Simulation summary

A two-dimensional (2D) nanosheet of tantalum disulfide (biaxial in-plane strain ε = +1.6%) was studied in CHGNet 0.3.0 (machine-learned potential), where its strain energy per atom equals 4.326 meV/atom and its average in-plane stress σ_2D (+ tensile, − compressive) equals 1.292 N/m.

Mn9InGa2 (P-62m) (+1% biaxial strain in the (0001) plane) was studied in PET-OMat-S (machine-learned potential), where its strain energy per atom equals 1.151 meV/atom and its direction-averaged in-plane stress σ_ip (positive for tension) equals 1.155 GPa.

Within PBEsol, Mg3Al3InSc2O12 (Cm) (biaxially strained by +0.5% in the (001) plane) is found to have a strain energy per atom of 0.409 meV/atom and a direction-averaged in-plane stress σ_ip (positive for tension) of 1.434 GPa.

ordered Sn0.25Ge0.75Se (Pm) (uniaxial strain ε = +1% along [100]) was studied in LDA, where its strain energy per atom equals 0.204 meV/atom and its axial stress under uniaxial loading (tensile positive) equals 0.272 GPa.

rocksalt nickel oxide (biaxially strained by +2% in the (001) plane) was studied in MACE-MPA-0 (machine-learned potential) (remark: not the ground state), where its strain energy per atom equals 8.944 meV/atom and its direction-averaged in-plane stress σ_ip (positive for tension) equals 7.277 GPa.

Within PET-OMAD-S (machine-learned potential), Na6Sn2S7 (sodium tin sulfide) (C2/c) (ε_biax = -2.25% in the (100) plane, all other strains zero) is found to have a strain energy per atom of 4.924 meV/atom and a direction-averaged in-plane stress σ_ip (positive for tension) of -1.545 GPa.

Within PBEsol, copper aluminum ditelluride (I-42d) (uniaxial strain ε = +1.2% along [110]) is found to have a strain energy per atom of 0.769 meV/atom and an axial stress under uniaxial loading (tensile positive) of 0.771 GPa.

ordered Ba0.5Sr0.5TiO3 (Fm-3m) (biaxially strained by -0.75% in the (001) plane) was studied in PBEsol, where its strain energy per atom equals 1.682 meV/atom and its direction-averaged in-plane stress σ_ip (positive for tension) equals -2.882 GPa.

Mo3CrN4 (P2/m) (+3% biaxial strain in the (001) plane, other dimensions held) was studied in PET-OMat-S (machine-learned potential), where its strain energy per atom equals 33.21 meV/atom and its direction-averaged in-plane stress σ_ip (positive for tension) equals 17.09 GPa.

Pd5Cu2 (C2/m) (+5.4% shear strain between [100] and [010]) was studied in MEAM (force field), where its strain energy per atom equals 10.31 meV/atom and its shear stress equals 4.494 GPa.

Within MACE-MPA-0 (machine-learned potential), ordered Sc0.6In0.4N (C2/m) (uniaxial strain ε = +1% along [001]) is found to have a strain energy per atom of 1.063 meV/atom and an axial stress under uniaxial loading (tensile positive) of 2.833 GPa.

ZnWO4 (P2/c) (-1% biaxial strain in the (100) plane) was studied in PET-OMat-S+D3(BJ) (machine-learned potential), where its strain energy per atom equals 1.649 meV/atom and its direction-averaged in-plane stress σ_ip (positive for tension) equals -2.368 GPa.

Within PBEsol, Ge2Bi2Te5 (Cm) (-2.4% biaxial strain in the (001) plane) is found to have a strain energy per atom of 11.99 meV/atom and a direction-averaged in-plane stress σ_ip (positive for tension) of -2.648 GPa.

Within PBE, ordered Zr0.5Ti0.5O2 (Cmmm) (uniaxial strain ε = -0.75% along [001]) is found to have a strain energy per atom of 0.753 meV/atom and an axial stress under uniaxial loading (tensile positive) of -2.561 GPa.

Within PET-OMat-S (machine-learned potential), Bi2ScFeO6 (bismuth scandium iron oxide) (R3) (ε_biax = +3% in the (11-20) plane, all other strains zero) is found to have a strain energy per atom of 14.14 meV/atom and a direction-averaged in-plane stress σ_ip (positive for tension) of 4.988 GPa.

Within PBEsol, Li4InVO6 (Cm) (+1% biaxial strain in the (001) plane, other dimensions held) is found to have a strain energy per atom of 0.666 meV/atom and a direction-averaged in-plane stress σ_ip (positive for tension) of 1.316 GPa.

Within GFN1-xTB (tight binding), Ti4VCrC4 (titanium vanadium chromium carbide) (C2/m) (biaxially strained by -3.6% in the (001) plane) is found to have a strain energy per atom of 29.51 meV/atom and a direction-averaged in-plane stress σ_ip (positive for tension) of -13.78 GPa.

Within GFN1-xTB (tight binding), Co3NiSi8 (cobalt nickel silicide) (Pm-3m) (uniaxial strain ε = +2.4% along [001]) is found to have a strain energy per atom of 0.442 meV/atom and an axial stress under uniaxial loading (tensile positive) of 0.500 GPa.

Within RPBE, vacancy-ordered double perovskite cesium hexachloroplumbate(IV) (Fm-3m) (uniaxial strain ε = +1.5% along [111]) is found to have a strain energy per atom of 0.406 meV/atom and an axial stress under uniaxial loading (tensile positive) of 0.235 GPa.

PbZrO3 (P4mm) (-0.75% biaxial strain in the (001) plane) was studied in PBE, where its strain energy per atom equals 0.984 meV/atom and its direction-averaged in-plane stress σ_ip (positive for tension) equals -1.308 GPa.

CaHfPd4P4 (calcium hafnium palladium phosphide) (C2/m) (+2% axial strain along [010] at fixed cross-section) was studied in MACE-MPA-0 (machine-learned potential), where its strain energy per atom equals 2.964 meV/atom and its axial stress under uniaxial loading (tensile positive) equals 2.889 GPa.

Within PET-OMat-S (machine-learned potential), Ti3Pd4NiSi8 (titanium palladium nickel silicide) (Pm) (uniaxial strain ε = -0.5% along [100]) is found to have a strain energy per atom of 0.131 meV/atom and an axial stress under uniaxial loading (tensile positive) of -0.577 GPa.

SiGe (R-3m) (-2% uniaxial strain along [11-20]) was studied in PET-OMat-S (machine-learned potential), where its strain energy per atom equals 3.854 meV/atom and its axial stress under uniaxial loading (tensile positive) equals -2.786 GPa.

Al3P2As (P3m1) (uniaxial strain ε = +1% along [0001]) was studied in PBE, where its strain energy per atom equals 0.919 meV/atom and its axial stress under uniaxial loading (tensile positive) equals 1.368 GPa.

Within PET-OMat-S (machine-learned potential), SnPbSSe (Pmm2) (uniaxial strain ε = -1.5% along [001]) is found to have a strain energy per atom of 0.570 meV/atom and an axial stress under uniaxial loading (tensile positive) of -0.452 GPa.

Within PBEsol, layered perovskite TiLaKO4 (biaxially strained by -0.8% in the (001) plane) is found to have a strain energy per atom of 1.051 meV/atom and a direction-averaged in-plane stress σ_ip (positive for tension) of -1.379 GPa.

the Zr-Ti-Co-Pt compound Zr2Ti2CoPt (C2/m) (biaxially strained by -1% in the (100) plane) was studied in PET-OMat-S (machine-learned potential), where its strain energy per atom equals 2.211 meV/atom and its direction-averaged in-plane stress σ_ip (positive for tension) equals -2.083 GPa.

GeSi2O6 (C2) (biaxially strained by +1.6% in the (100) plane) was studied in rigid-ion Morse (force field), where its strain energy per atom equals 1.347 meV/atom and its direction-averaged in-plane stress σ_ip (positive for tension) equals 0.967 GPa.

tetragonal potassium niobate (uniaxial strain ε = +1.6% along [100]) was studied in PBE, where its strain energy per atom equals 2.865 meV/atom and its axial stress under uniaxial loading (tensile positive) equals 4.261 GPa.

Within PET-OMat-S (machine-learned potential), LaNiIn2 (Cmmm) (+1.5% shear strain between [001] and [100]) is found to have a strain energy per atom of 0.464 meV/atom and a shear stress of 0.398 GPa.

Within PBE, CsCl (Pm-3m) (-4.5% biaxial strain in the (110) plane, other dimensions held) is found to have a strain energy per atom of 20.57 meV/atom and a direction-averaged in-plane stress σ_ip (positive for tension) of -2.132 GPa.

Within r2SCAN, AuSn8Sb (gold tin antimonide) (C222) (biaxially strained by -2.4% in the (001) plane) is found to have a strain energy per atom of 4.710 meV/atom and a direction-averaged in-plane stress σ_ip (positive for tension) of -1.180 GPa.